DFT results

AlN(10-10) with one NH2 on each top Al and one H on each top N, after 4.3 NH2 per nm² are replaced by Br, 0.93 nm² cell | r2SCAN+rVV10 | average Bader charge on added Br atoms coordinated to 1 Al: -0.79 e | mean Br-Al bond distance for added Br coordinated to 1 Al: 2.351 angstrom
splitting of surface-bound HCOOH into surface-bound COOH and H on the ruthenium (10-15) surface already carrying 1.8 ethylcyclopentadienyl ligands per square nanometer, 1.69 nm² cell | harmonic transition-state theory on RPBE//rev-vdW-DF2 (remark: the saddle is mainly another motion than the bond's breaking) | log10 of the reverse rate constant in s⁻¹ at 300 °C, per site at unit coverages: 5.1